| crystal | space group | case | functional | result |
|---|---|---|---|---|
| Ba4N2I | #166 | - | r2SCAN+rVV10 | total magnetic moment per atom 0.00 μB/atom |
| Hf6AgC4S4 | P2/m | (001) surface | DFT-r2SCAN | vacuum work function 3.95 eV |
| MoAs2S | #2 | (101) face | r2SCAN+rVV10 | vacuum work function 4.79 eV |
| Zn3Ir2Ni8Sr6NaSi2 | #164 | - | r2SCAN+rVV10 | bulk elastic modulus 46 GPa |
| LiMgZn2GaO5 | P21 | - | DFT-HSE06 | calculated bandgap energy 3.94 eV |
| Ti-Mo-In compound TiMo2In | #129 | - | DFT-r2SCAN | formation enthalpy -0.07 eV/atom |
| GaAlO3 | P21/m | - | DFT-r2SCAN | total magnetic moment per atom 0.00 μB/atom |
| BaNiIr | Imma | - | DFT-r2SCAN | shear elastic modulus 35 GPa; Young's modulus 95 GPa |
| Ta-Pd-Sn compound Ta6PdSn | #51 | (001) face | DFT-r2SCAN | vacuum work function 4.61 eV |
| Hf2GeTe2 | P-3c1 | - | r2SCAN+rVV10 | calculated bandgap energy 0.00 eV |
| YLa2O4Br | #123 | - | DFT-r2SCAN | total magnetic moment per atom 0.00 μB/atom |
| HgSiI2 | Pmma | - | HSE06+D3 | formation enthalpy -0.14 eV/atom |
| Sn2Zn2As3N | #5 | - | DFT-r2SCAN | formation enthalpy -0.13 eV/atom |
| Mg2GeSiN4 | #31 | - | DFT-r2SCAN | shear elastic modulus 93 GPa; Young's modulus 236 GPa |
| 3R-Ta2CS2 | R-3m | - | DFT-r2SCAN | theoretical density 8.91 g/cm³; energy of cohesion 6.91 eV/atom; DOS at EF 0.139 per eV per atom |
| indium vanadium oxide (InV2O5) | #63 | (110) face | DFT-r2SCAN | vacuum work function 4.11 eV |